When GaAlB2N4 (Amm2) (-0.75% biaxial strain parallel to (001)) is calculated with DFT-HSE06, the volume is 8.1 Å³ per atom.
We ran optB88-vdW on Pt4PdAu (P2/m) and found that its volume is 16.1 Å³ per atom.
We ran DFT-HSE06 on Al2InGa2As5 (Cm) (remark: without LO-TO splitting) and found that its top zone-centre optical mode is 364 1/cm.
When TeS2 (R-3m) (-2% biaxial strain in the (0001) plane) is calculated with HSE06+D3, the calculated minimum direct energy gap is 1.185 eV, the strain energy is 7.627 meV per atom and the average in-plane stress (tensile positive) is -2.570 GPa.
When WC-type TaC (P-6m2) is calculated with DFT-PBEsol, the DOS within ~0.2 eV of E_F is 0.816 states/eV per atom and the avg. Fermi velocity v_F is 3.732 10⁵ m/s.
When BeTlAlSe4 (I-4) is calculated with PET-OMAD-S (machine-learned potential), the shear modulus (VRH average) is 23.15 GPa, the VRH-averaged elastic modulus E is 58.62 GPa, the elastic constant C11 is 60.46 GPa, the elastic constant C12 is 28.75 GPa, the elastic constant C13 is 34.31 GPa and the elastic constant C33 is 60.82 GPa.
We ran DFT-PBEsol on β-HfMo2O8 (C2/c) (-1% biaxial strain parallel to (001)) and found that its calculated minimum direct energy gap is 2.984 eV.
We ran BEEF-vdW on Ta2CoAl3 (R-3m) (at p = 2.5 GPa) and found that its calculated band-gap energy is 0.00 eV.
When AgHgSc2Au4Si4 (Imm2) is calculated with r2SCAN+SOC, the calculated band-gap energy is 0.00 eV.
We ran DFT-HSE06 on LaY2Tl3S3TeSe2 (Cm) and found that its volume is 29.9 Å³ per atom.
When Sr2NH (R3m) (lattice parameters set to Ba2NH values) is calculated with mBJ, the calculated band-gap energy is 3.02 eV.
When Ni5Al3 (Cmmm) is calculated with CHGNet 0.3.0 (machine-learned potential) (remark: doubtful: it relaxed to a cell whose proportions differ from the given one's by over 8%), the volume is 11.6 Å³ per atom.
We ran DFT-PBEsol on BeZnPb2As4 (I-42m) and found that its elastic constant C33 is 80.37 GPa, its elastic constant C44 is 39.56 GPa, its Poisson's ratio (Voigt–Reuss–Hill average) is 0.283, its polycrystalline P-wave velocity is 3.816 km/s, its aggregate shear-wave velocity V_S is 2.099 km/s and its θ_D^el is 239.3 K.
When BaWSe4 (I41/amd) (+1% biaxial strain parallel to (001)) is calculated with DFT-r2SCAN (remark: without LO-TO splitting), the top zone-centre optical mode is 320 1/cm.
We ran DFT-PBEsol on Ta2W4Ru (R-3m) and found that its elastic constant C33 is 455.4 GPa, its elastic constant C44 is 132.1 GPa, its Poisson's ratio (Voigt–Reuss–Hill average) is 0.307, its polycrystalline P-wave velocity is 5.085 km/s, its aggregate shear-wave velocity V_S is 2.684 km/s and its θ_D^el is 355.5 K.
We ran DFT-HSE06 on Sc3GaAlN5 (I4mm) and found that its lowest zone-centre optic mode frequency (negative when imaginary) is 74.71 1/cm.